Calculated properties

At the r2SCAN+rVV10 level, the etch step (*O)3SiF + H2O(g) → (*O)2SiF(OH) + *OH (H2O breaking the Si-O back bond) on a-SiO$_{2}$ surface at a coverage of 4.1 F nm⁻² (Si site with initial bond lengths Si-F 1.56 Å and Si-O 1.61, 1.62, 1.64 Å, breaking the 1.62 Å bond, 1.45 nm² cell) (remark: this method missed its lab check on barriers; one patch of a glass that a learned potential made; one site of one small amorphous model; the surface is metastable, as it has a lower form) shows an activation energy from the adsorbed state of 1.23 eV, a transition-state energy relative to the separated reactants of 0.89 eV, a reverse barrier height of 1.91 eV and a largest energy rise from any state to a later one on the reaction profile (overall barrier) of 1.23 eV.